| Formula | Symmetry | Case | Method | Remark | Surface energy per unit area [J m-2] |
|---|---|---|---|---|---|
| WRuO₅(110) | Pmma | 6.7 Å thick | DFT-PBEsol | - | 1.7 |
| CoRhCaP₂(100) | I-4m2 | 7.8 Å thick | optPBE-vdW | doubtful: it includes the strain energy of another functional's geometry | 1.2 |
| HfTa3WC5 | I4mm | (110) surface, 8.9 Å film | DFT-PBEsol | - | 1.7 |
| Sc₄AsS₃(100) | I4/mmm | 13.1 Å thick | BEEF-vdW | doubtful: it includes the strain energy of another functional's geometry | 0.6 |
| Heusler AlNi₂Hf(110) | - | 8.5 Å thick | CHGNet 0.3.0 (machine-learned potential) | - | 1.1 |
| Ru₆WTi₅(001) | Immm | 12.9 Å thick | hybrid DFT (HSE06) | doubtful: it includes the strain energy of another functional's geometry | 2.7 |
| CdTl₂GeS₄(100) | I-42m | 11.5 Å thick | LAK | doubtful: it includes the strain energy of another functional's geometry | 0.2 |
| AlNi₂V(110) | Fm-3m | 4.1 Å thick | DFT (r2SCAN) | - | 2.0 |
| CoSrGe₂(11-20) | R-3m | 6.0 Å thick | DFT (r2SCAN) | doubtful: the cell isn't fully relaxed | 0.9 |
| In4AlP4Sb | Imm2 | (100) surface, 8.4 Å film | r2SCAN+D4+SOC | doubtful: it includes the strain energy of another functional's geometry | 0.7 |
| Cs3H2F | Immm | (001) surface, 6.5 Å film | HISS+SOC | doubtful: it includes the strain energy of another functional's geometry | 0.2 |
| Ga₂SiS(110) | I-42d | 9.8 Å thick | r2SCAN+D3(BJ)-ATM | - | 0.9 |
| AuIn2SnBi | P3m1 | (11-20) surface, 4.5 Å film | hybrid DFT (HSE06) | doubtful: it includes the strain energy of another functional's geometry | 0.4 |
| Ag₃SiTe₄(110) | Pmn2₁ | 11.3 Å thick | DFT (r2SCAN) | - | 0.2 |
| Sr3Cu2O5 | Immm | (010) surface, 7.8 Å film | hybrid DFT (HSE06) | doubtful: it includes the strain energy of another functional's geometry | 0.9 |
| Pd₅Ir(11-20) | P-6m2 | 5.5 Å thick | vdW-DF3-opt2 | doubtful: it includes the strain energy of another functional's geometry | 2.1 |